Simulation summary

[PBE0-D3(BJ)/SMD//B3LYP-D4] aqueous cleavage of the Ge-S bond of Ge(OH)3-SGeH3 (a cluster model of sulfur-passivated germanium) by OH⁻, 3 further explicit waters, etchant at 1 mol/L, associative path (remark: this method missed its lab check; the change with temperature is unreliable): log10 of the Eyring rate per bond in s⁻¹ (80 °C, 1 mol/L of etchant) = 5.5
[LC-ωPBE-D3(BJ)/SMD//B3LYP-D4] the aqueous cleavage of the Si-O bond of SiF3-OSiF3 (a cluster model of SiO2) by OH⁻, 3 further explicit waters, etchant at 1 mol/L, associative path (remark: this method missed its lab check; the change with temperature is unreliable): log10 of the Eyring rate per bond in s⁻¹ (80 °C, 1 mol/L of etchant) = 4.6
[ωB97M-V/C-PCM//B3LYP-D4] Ge-Ge bond cleavage by F⁻ in the germanium cluster model GeH2F-GeH3 in water, 3 further explicit waters, etchant at 1 mol/L, direct path with no adduct (remark: this method missed its lab check; the change with temperature is unreliable; ωB97M-V's barriers for Ge and SiGe are far above those from measured etch rates): log10 of the Eyring rate per bond in s⁻¹ (80 °C, 1 mol/L of etchant) = -5.5
[ωB97M-V/C-PCM//B3LYP-D4] the aqueous cleavage of the Si-O bond of Si(OH)3-OSiH3 (a cluster model of SiO2) by F⁻, 1 further explicit water, etchant at 1 mol/L, associative path (remark: this method missed its lab check; the change with temperature is unreliable; with so few waters the separated reactants lie too high, so the etchant seems too reactive): log10 of the Eyring rate per bond in s⁻¹ (80 °C, 1 mol/L of etchant) = 7.0
[r2SCAN-D4/SMD//B3LYP-D4] cleavage of the Ge–O bond by HCl in water for the Ge(OH)F2-OGe(OH)3 cluster model of GeO2, 3 further explicit waters, etchant at 1 mol/L, its parts already together, associative path (remark: this method missed its lab check; the change with temperature is unreliable): log10 of the Eyring rate per bond in s⁻¹ (80 °C, 1 mol/L of preassociated etchant) = 8.9
[DLPNO-CCSD(T)/CBS//B3LYP-D4 plus ωB97M-V/SMD solvation] the aqueous cleavage of the Si-O bond of Si(OH)3-OSi(OH)3 (a cluster model of SiO2) by water, 3 further explicit waters, in pure water, associative path (remark: this method missed its lab check; the change with temperature is unreliable): log10 of the Eyring rate per bond in s⁻¹ (80 °C, in pure water) = -2.5, log10 of the Eyring rate per bond in s⁻¹ (160 °C, in pure water) = -1.6
[LC-ωPBE-D3(BJ)/SMD//B3LYP-D4] aqueous acid attack by H3O⁺ on cluster-modeled AlAs (AlCl2(H2O)-AsH2) with hydrolytic Al-As bond rupture, 3 further explicit waters, etchant at 1 mol/L, hydrolysis (remark: this method missed its lab check; the change with temperature is unreliable; the metal has fewer neighbors than in many solids, so may react far more easily than its film; the metal may hold too few waters; ωB97M-V's barriers on metals are below measured ones): log10 of the Eyring rate per bond in s⁻¹ (80 °C, 1 mol/L of etchant) = 6.1, log10 of the Eyring rate per bond in s⁻¹ (160 °C, 1 mol/L of etchant) = 5.5
[r2SCAN-D4/SMD//B3LYP-D4] aqueous cleavage of the Si-O bond of Si(OH)2-O in the ring Si(OH)2O(SiH2O)3 (a cluster model of SiO2) by HF with H3O⁺, 3 further explicit waters, etchant at 1 mol/L, its parts already together, associative path (remark: this method missed its lab check; the change with temperature is unreliable): log10 of the Eyring rate per bond in s⁻¹ (80 °C, 1 mol/L of preassociated etchant) = 2.8
[LC-ωPBE-D3(BJ)/SMD//B3LYP-D4] Ge–Si bond oxidation in Ge(SiH3)F2-SiH3 (SiGe cluster model) by aqueous H2O2, 3 further explicit waters, etchant at 1 mol/L, multistep oxidation (remark: this method missed its lab check; the change with temperature is unreliable; ωB97M-V's barriers for Ge and SiGe are far above those from measured etch rates): log10 of the Eyring rate per bond in s⁻¹ (80 °C, 1 mol/L of etchant) = -4.9
[PBE0-D3(BJ)/SMD//B3LYP-D4] cleavage of the Al–N bond by NH3 in water for the Al(OH)2(H2O)-NHAl(OH)2(H2O) cluster model of AlN, 3 further explicit waters, etchant at 1 mol/L, a path on which the metal first binds the new group (remark: this method missed its lab check; the change with temperature is unreliable; the metal has fewer neighbors than in many solids, so may react far more easily than its film; the metal may hold too few waters; ωB97M-V's barriers on metals are below measured ones; forms with a further bridge, which can be much lower, were left out): log10 of the Eyring rate per bond in s⁻¹ (80 °C, 1 mol/L of etchant) = 2.6
[r2SCAN-D4/SMD//B3LYP-D4] Si(OH)-Si bond cleavage on model Si(100) (under the dimer of a Si9 cage, H caps, etchant: HF2⁻, solvent: water), 3 further explicit waters, etchant at 1 mol/L, associative path (remark: this method missed its lab check; the change with temperature is unreliable): log10 of the Eyring rate per bond in s⁻¹ (80 °C, 1 mol/L of etchant) = 2.9
[PBE0-D3(BJ)/SMD//B3LYP-D4] Cl⁻ attack on a Ga(OH)2(H2O)-NHGa(OH)2(H2O) cluster representing GaN with Ga–N bond rupture in aqueous medium, 3 further explicit waters, etchant at 1 mol/L, a path on which the metal first binds the new group (remark: this method missed its lab check; the change with temperature is unreliable; the metal has fewer neighbors than in many solids, so may react far more easily than its film; the metal may hold too few waters; ωB97M-V's barriers on metals are below measured ones; forms with a further bridge, which can be much lower, were left out): log10 of the Eyring rate per bond in s⁻¹ (80 °C, 1 mol/L of etchant) = 4.4
[LC-ωPBE-D3(BJ)/SMD//B3LYP-D4] wet chemical oxidation of the Si-Si bond in silicon (cluster model SiH(OH)2-SiH3) by aqueous HO2⁻, 3 further explicit waters, etchant at 1 mol/L, multistep oxidation (remark: this method missed its lab check; the change with temperature is unreliable): log10 of the Eyring rate per bond in s⁻¹ (80 °C, 1 mol/L of etchant) = 5.3
[ωB97M-V/C-PCM//B3LYP-D4] the aqueous cleavage of the Ge-H bond of GeH(GeH3)2-H (a cluster model of germanium) by HF2⁻, 6 further explicit waters, etchant at 1 mol/L, direct path with no adduct (remark: this method missed its lab check; the change with temperature is unreliable; ωB97M-V's barriers for Ge and SiGe are far above those from measured etch rates): log10 of the Eyring rate per bond in s⁻¹ (80 °C, 1 mol/L of etchant) = -9.7
[LC-ωPBE-D3(BJ)/SMD//B3LYP-D4] Si-O bond-breaking step in wet etching of Sn silicate by aqueous HF (cluster model Si(OH)3-OSn(OH)3), 3 further explicit waters, etchant at 1 mol/L, associative path (remark: this method missed its lab check; the change with temperature is unreliable; the metal has fewer neighbors than in many solids, so may react far more easily than its film; the metal may hold too few waters; forms with a further bridge, which can be much lower, were left out): log10 of the Eyring rate per bond in s⁻¹ (80 °C, 1 mol/L of etchant) = 3.4
[LC-ωPBE-D3(BJ)/SMD//B3LYP-D4] peracetic acid-mediated oxidation of the Si–H bond of SiH(GeH3)2-H (a molecular model of SiGe) in water, 3 further explicit waters, etchant at 1 mol/L, one-step oxidation (remark: this method missed its lab check; the change with temperature is unreliable; B3LYP-D4 and ωB97M-V disagree, so the saddle may be misplaced): log10 of the Eyring rate per bond in s⁻¹ (80 °C, 1 mol/L of etchant) = -12.8